At the r²SCAN+SOC level, holes in KSn₂(PO₄)₃ (R-3) (remark: The holes are so heavy that they may hop rather than move in bands, which the calculation assumes) shows a (PF/τ)_max (300 K) of 4.0 ×10¹⁰ W/(m K² s), a (PF/τ)_max (600 K) of 4.1 ×10¹⁰ W/(m K² s) and a (PF/τ)_max (900 K) of 4.6 ×10¹⁰ W/(m K² s).